Q: What does r²SCAN on HSE06 geometries give for a substitutional Pt impurity at the Ga site in GaN (gallium nitride) (charge +1, spin 1, about Cs symmetry, nucleus: Ga with 4 N at 1.93 to 1.96 Å, 3.22 Å from the atom with the most spin) (remark: the ground state is unsure; the isotropic part lacks core polarization; in a test radical the isotropic part was over 25% off the all-electron value)?
A: The Fermi contact term for ⁶⁹Ga is -20.6 MHz and the Ga-69 dipolar hyperfine constant A_dip (A∥ = A_iso + 2A_dip) is 0.74 MHz.